Computed values

compound, space group, case, method, remark, result
rock-salt rubidium bromide, -, "(001) facet, 6.8 Å thick film", DFT-PBE, -, ionization energy 5.82 eV
AlB2-type vanadium diboride, -, "Fe_V defect, 1/8 substitution", DFT (LDA), -, density of states within about 0.4 eV of the Fermi level 0.448 states/eV per atom; spin polarisation near the Fermi level 4.37 %; net spin moment of the cell 2.171 μB; largest spin moment on one atom 1.638 μB
monoclinic Al4O8Sn, C2/m, "Pb_Al defect (6-fold site), 12.5% Pb-doped", AM05, doubtful, net spin moment of the cell 0.438 μB; largest spin moment on one atom 0.118 μB
hexagonal N2WZr, P-6m2, "(11-20) facet, 7.3 Å thick film", DFT-PBE, -, density of states within about 0.2 eV of the Fermi level 0.277 states/eV per atom
tetragonal ordered InP0.6As0.4, I-4m2, "(100) facet, 8.4 Å thick film", DFT-PBE, doubtful: it includes the strain energy of another functional's geometry, surface energy 0.51 J/m²
orthorhombic CoFe2, Fmmm, "(010) facet, 7.9 Å thick film", AM05, -, work function 4.63 eV
SiGe, P-6m2, "(11-20) surface, 9.8 Å film, hydrogen-capped", DFT-r2SCAN, -, surface energy relative to the bulk and H2 molecules 0.241 J/m²
tetragonal lanthanum oxyiodide, P4/nmm, -, SevenNet-l3i5+D3(BJ) (machine-learned potential), -, formation energy -3.01 eV per atom